Compound & Space group & Method & Result \\
\hline
C9H6N2O5 & P-1, no. 2 & r2SCAN+rVV10 & formation energy -0.44 eV per atom \\
NaCeMo2O8 & I-4, no. 82 & r2SCAN+U & site moments (Ce) 0.95 μB \\
TiPdZn & I4mm, no. 107 & r²SCAN & absorption of a small sphere in water (400 to 700 nm) 14 μm²/μm³; absorption of a small sphere in water (700 to 1350 nm) 3.5 μm²/μm³ \\
ScOsB2 & Pnma & r²SCAN & electrons per atom (filled shells, Sc 3d) 1.9; band centre from the Fermi level (filled shells, Sc 3d) -2.73 eV; electrons per atom (filled shells, Os 5d) 6.8; band centre from the Fermi level (filled shells, Os 5d) -3.59 eV; electrons per atom (filled shells, B 2p) 2.6; band centre from the Fermi level (filled shells, B 2p) -4.76 eV \\